Computed values

When a Mo(Mg) center in tetragonal ordered Mg0.5Zn0.5Se [P-4m2, no. 115] (ordered phase of the alloy) is calculated with DD-RSH-CAM, the Mo–Se nearest-neighbour bond length for charge -1 is 2.63 angstrom and the off-centre displacement of the Mo atom at charge -1 is 0.11 angstrom.